Calculated properties

crystal, symmetry, case, method, result
NiMoTi2, "Fm-3m, #225", with the lattice vectors of Ti2MoAl, optB88-vdW+SOC, DOS within ~0.2 eV of EF 0.626 states/eV per atom; largest on-site spin moment 0.000 μB
ZnAgPd2, "P4/mmm, #123", with the lattice vectors of Au2AgZn, AM05, DOS within ~0.2 eV of EF 0.263 states/eV per atom